Computed values

Y2N in P-3m1
functional: GGA-PBEsol
ρλ figure of merit for basal-plane transport: 10.32 10⁻¹⁶ Ω m²
ρ_0λ along c: 18.61 10⁻¹⁶ Ω m²

CaLa2In in P4/mmm
functional: r²SCAN
ρλ figure of merit for basal-plane transport: 14.60 10⁻¹⁶ Ω m²
ρ_0λ along c: 29.93 10⁻¹⁶ Ω m²

ScHf2Cu3 in P4/mmm
functional: GGA-PBEsol
ρλ figure of merit for basal-plane transport: 7.838 10⁻¹⁶ Ω m²
ρ_0λ along c: 11.97 10⁻¹⁶ Ω m²
ν (Hill average): 0.374

Cu in Fm-3m, -1% uniaxial strain along [001]
functional: AM05
ρλ figure of merit for basal-plane transport: 6.492 10⁻¹⁶ Ω m²
ρ_0λ along c: 6.522 10⁻¹⁶ Ω m²
E_strained − E_unstrained: 0.188 meV per atom
applied uniaxial stress (σ > 0 for tension): -0.555 GPa